crystal & space group & system & functional & longitudinal sound speed in the polycrystalline material [km/s] & aggregate shear-wave velocity V_S [km/s] & θ_D from the mean sound velocity [K] \\
\hline
Fe7Ni & Pmmm, No. 47 & - & DFT-HSE06 & 5.309 & 2.691 & 389.9 \\
TiTaNbCo & F-43m, No. 216 & on the lattice of TiTaMoCo & MACE-MPA-0 (machine-learned potential) & 5.729 & 2.445 & 333.6 \\